Calculated properties

According to r2SCAN-D4/SMD//B3LYP-D4 with no outer waters, the aqueous conversion of [Nb(C4H4O6)(OH)3(H2O)] (distorted octahedral, singlet, ligand bound by 1 alcohol O and 1 carboxyl O, protonated at alcohol O and carboxyl O) to [NbO(C4H4O6)(OH)(H2O)2] (octahedral, singlet, ligand bound by 1 alcohol O and 1 carboxyl O, protonated at alcohol O and carboxyl O) (balanced by liquid water; ligand, in any protonation state: L-tartrate) (remark: not checked against measurements) has a standard Gibbs energy change at 25 °C of 15.4 kJ/mol.

At the ωB97M-V/SMD//B3LYP-D4 with no outer waters level, the aqueous conversion of [ZrCl(OH)(H2O)6]²⁺ (dodecahedral, singlet) to [ZrCl(OH)(H2O)5]²⁺ (pentagonal bipyramidal, singlet) (H₂O(l) used to balance the equation) (remark: not checked against measurements) shows a standard Gibbs energy change at 25 °C of -4.3 kJ/mol.

According to LC-ωPBE-D3(BJ)/SMD//B3LYP-D4 with no outer waters, the aqueous conversion of [Ce(H3SiO4)(H2O)7]²⁺ (dodecahedral, doublet, ligand bound by 1 O, protonated at O ×3) to [Ce(H3SiO4)(H2O)8]²⁺ (capped square antiprismatic, doublet, ligand bound by 1 O, protonated at O ×3) (balanced by liquid water; ligand, in any protonation state: silicate) (remark: not checked against measurements) has a standard Gibbs energy change at 25 °C of 19.1 kJ/mol.

According to ωB97M-V/SMD//B3LYP-D4 with no outer waters, the aqueous conversion of [MoF2(OH)2(H2O)2] (distorted octahedral, triplet) to [MoOF2(H2O)3] (octahedral, singlet) (H₂O(l) used to balance the equation) (remark: not checked against measurements) has a standard Gibbs energy change at 25 °C of 28.5 kJ/mol.

At the PBE0-D3(BJ)/SMD//B3LYP-D4 with no outer waters level, the aqueous conversion of [Co(C5H10NO2S)(H2O)3]⁺ (octahedral, quartet, ligand bound by 1 amine N, 1 carboxyl O and 1 thioether S) to [Co(C5H10NO2S)(H2O)2]⁺ (square pyramidal, quartet, ligand bound by 1 amine N, 1 carboxyl O and 1 thioether S) (balanced by liquid water; ligand, in any protonation state: L-methioninate) (remark: not checked against measurements) shows a standard Gibbs energy change at 25 °C of 13.4 kJ/mol.

At the ωB97M-V/SMD//B3LYP-D4 with no outer waters level, the aqueous conversion of [Hg(C3H4N2)(H2O)5]²⁺ (distorted octahedral, singlet, ligand bound by 1 ring N, protonated at ring N) to [Hg(C3H4N2)(H2O)2]²⁺ (T-shaped, singlet, ligand bound by 1 ring N, protonated at ring N) (balanced by liquid water; ligand, in any protonation state: imidazole) (remark: not checked against measurements) shows a standard Gibbs energy change at 25 °C of 3.6 kJ/mol.

At the PBE0-D3(BJ)/SMD//B3LYP-D4 with no outer waters level, the aqueous conversion of [HfCl(OH)(H2O)6]²⁺ (dodecahedral, singlet) to [HfCl(OH)(H2O)4]²⁺ (octahedral, singlet) (balanced by liquid water) (remark: not checked against measurements) shows a standard Gibbs energy change at 25 °C of -3.0 kJ/mol.

According to PBE0-D3(BJ)/SMD//B3LYP-D4 with no outer waters, the aqueous conversion of [YF3(OH)(H2O)2]⁻ (distorted octahedral, singlet) to [YF3(OH)(H2O)]⁻ (trigonal bipyramidal, singlet) (H₂O(l) used to balance the equation) (remark: not checked against measurements) has a standard Gibbs energy change at 25 °C of 0.3 kJ/mol.

At the ωB97M-V/SMD//B3LYP-D4 with no outer waters level, the aqueous conversion of [Hf(C6H4O2)(OH)2(H2O)2] (distorted octahedral, singlet, ligand bound by 2 phenolic O) to [Hf(C6H5O2)(OH)3(H2O)2] (octahedral, singlet, ligand bound by 1 phenolic O, protonated at phenolic O) (balanced by liquid water; ligand, in any protonation state: catecholate) (remark: not checked against measurements) shows a standard Gibbs energy change at 25 °C of 14.9 kJ/mol.

According to ωB97M-V/SMD//B3LYP-D4 with 12 explicit outer waters and a learned potential's vibrations, the aqueous conversion of [In(C10H12N2O8)(H2O)2]⁻ (square antiprismatic, singlet, ligand bound by 2 amine N and 4 carboxyl O) to [In(C10H12N2O8)(H2O)]⁻ (pentagonal bipyramidal, singlet, ligand bound by 2 amine N and 4 carboxyl O) (balanced by liquid water; ligand, in any protonation state: ethylenediaminetetraacetate) (remark: not checked against measurements; unsure by about 10 kJ/mol) has a standard Gibbs energy change at 25 °C of 1.0 kJ/mol.

At the ωB97M-V/SMD//B3LYP-D4 with no outer waters level, the aqueous conversion of [LaF3(H2O)5] (distorted dodecahedral, singlet) to [LaF3(H2O)3] (octahedral, singlet) (balanced by liquid water) (remark: not checked against measurements) shows a standard Gibbs energy change at 25 °C of -14.5 kJ/mol.

At the r2SCAN-D4/SMD//B3LYP-D4 with no outer waters level, the aqueous conversion of [ZrCl3(H2O)4]⁺ (pentagonal bipyramidal, singlet) to [ZrCl3(H2O)3]⁺ (octahedral, singlet) (H₂O(l) used to balance the equation) (remark: not checked against measurements) shows a standard Gibbs energy change at 25 °C of 4.1 kJ/mol.

According to LC-ωPBE-D3(BJ)/SMD//B3LYP-D4 with no outer waters, the aqueous conversion of [Ni(NH3)(OH)(H2O)4]⁺ (octahedral, triplet) to [Ni(NH3)(OH)(H2O)3]⁺ (square pyramidal, triplet) (H₂O(l) used to balance the equation) (remark: not checked against measurements) has a standard Gibbs energy change at 25 °C of 2.2 kJ/mol.

At the LC-ωPBE-D3(BJ)/SMD//B3LYP-D4 with no outer waters level, the aqueous conversion of [TaOCl(OH)3(H2O)]⁻ (distorted octahedral, singlet) to [TaOCl(OH)3]⁻ (square pyramidal, singlet) (H₂O(l) used to balance the equation) (remark: not checked against measurements) shows a standard Gibbs energy change at 25 °C of -0.7 kJ/mol.

At the PBE0-D3(BJ)/SMD//B3LYP-D4 with no outer waters level, the aqueous conversion of [TeCl2(OH)2(H2O)] (distorted square pyramidal, singlet) to [TeCl2(OH)2(H2O)2] (octahedral, singlet) (balanced by liquid water) (remark: not checked against measurements) shows a standard Gibbs energy change at 25 °C of 25.4 kJ/mol.

According to LC-ωPBE-D3(BJ)/SMD//B3LYP-D4 with no outer waters, the aqueous conversion of [CeF3(H2O)5]⁺ (dodecahedral, singlet) to [CeF3(H2O)4]⁺ (pentagonal bipyramidal, singlet) (H₂O(l) used to balance the equation) (remark: not checked against measurements) has a standard Gibbs energy change at 25 °C of -7.8 kJ/mol.